4H-SiC (P63mc), Rh on Si's site, 4H polytype, charge -2, spin 3/2, on the hexagonal site of Si, about C3v symmetry, nucleus: Si with 4 C at 1.82 to 1.90 Å, 3.07 Å from the atom with the most spin, mean of 6 alike; r2SCAN on HSE06 geometries (remark: the isotropic part lacks core polarization); ²⁹Si isotropic hf coupling (Axx + Ayy + Azz)/3: -3.16 MHz; axial component b of the ²⁹Si hyperfine tensor (A∥ = a + 2b): 0.21 MHz
zircon-type HfSiO₄, La_Hf–La_Hf center, charge 0, spin 1, about C1 symmetry, nucleus: Si with 4 O at 1.59 to 1.65 Å, 1.65 Å from the atom with the most spin; HSE06 hybrid DFT (remark: the defect's images may have set the spin's place; the isotropic part lacks core polarization); ²⁹Si isotropic hf coupling (Axx + Ayy + Azz)/3: 12.6 MHz; axial component b of the ²⁹Si hyperfine tensor (A∥ = a + 2b): -0.48 MHz
Si, Pt_Si–Te_Si center, charge +1, spin 1/2, about Cs symmetry, nucleus: Si with 4 Si at 2.35 to 2.37 Å, 3.88 Å from the atom with the most spin, mean of 2 alike; DD-PBE0 on HSE06 geometries (remark: the isotropic part lacks core polarization); ²⁹Si isotropic hf coupling (Axx + Ayy + Azz)/3: -31.3 MHz; axial component b of the ²⁹Si hyperfine tensor (A∥ = a + 2b): -4.83 MHz
α-quartz SiO₂ (P3₂21, no. 154), Hf_Si–N_O center, charge +2, spin 1/2, about C1 symmetry, nucleus: Si with 4 O at 1.58 to 1.74 Å, 2.74 Å from the atom with the most spin; HSE06 hybrid DFT (remark: the isotropic part lacks core polarization); ²⁹Si isotropic hf coupling (Axx + Ayy + Azz)/3: 6.27 MHz; axial component b of the ²⁹Si hyperfine tensor (A∥ = a + 2b): -1.11 MHz
sinoite (Si₂N₂O), N_O–N_O center, charge +1, spin 1/2, about Cs symmetry, nucleus: Si with 1 O at 1.62 Å and 3 N at 1.72 to 1.75 Å, 5.59 Å from the atom with the most spin, mean of 2 alike; DD-PBE0 on HSE06 geometries (remark: the isotropic part lacks core polarization); ²⁹Si isotropic hf coupling (Axx + Ayy + Azz)/3: -1.50 MHz; axial component b of the ²⁹Si hyperfine tensor (A∥ = a + 2b): -0.20 MHz
β-Si₃N₄ (P6₃/m, no. 176), Re_Si defect, charge 0, spin 1/2, about Cs symmetry, nucleus: Si with 4 N at 1.71 to 1.75 Å, 2.98 Å from the atom with the most spin, mean of 2 alike; PBEsol on HSE06 geometries (remark: the isotropic part lacks core polarization); ²⁹Si isotropic hf coupling (Axx + Ayy + Azz)/3: -3.81 MHz; axial component b of the ²⁹Si hyperfine tensor (A∥ = a + 2b): -1.08 MHz
ZrSiO4 (I41/amd), vacancy of Si, charge 0, spin 1, about C1 symmetry, nucleus: Si with 4 O at 1.62 to 1.64 Å, 3.07 Å from the atom with the most spin; r2SCAN on HSE06 geometries (remark: a lower, rearranged state exists; the state is in doubt; the isotropic part lacks core polarization); ²⁹Si isotropic hf coupling (Axx + Ayy + Azz)/3: 0.66 MHz; axial component b of the ²⁹Si hyperfine tensor (A∥ = a + 2b): -0.40 MHz
zinc-blende GaP (F-43m), Si on Ga's site next to Te on P's site, charge +1, spin 1/2, about C3v symmetry, nucleus: Si with 3 P at 2.24 Å and 1 Te at 2.87 Å, part of the defect and with the most spin; PBEsol on HSE06 geometries (remark: this charge is never the stable one; the isotropic part lacks core polarization); ²⁹Si isotropic hf coupling (Axx + Ayy + Azz)/3: -217 MHz; axial component b of the ²⁹Si hyperfine tensor (A∥ = a + 2b): -36.9 MHz